DFT results

D019 Fe3Ge, Pb_Ge, 25% Pb substitution
functional: PBEsol
unit-cell edge length a: 5.160 Å
unit-cell parameter c: 4.196 Å
⟨dNN⟩ (dopant site, 12-fold coordination): 2.632 Å
volume change per atom: 5.575 %

angelellite (Fe4As2O11) [P-1]
functional: HSE06
remark: not the ground state
magnetization M: 1.2 Bohr magnetons per atom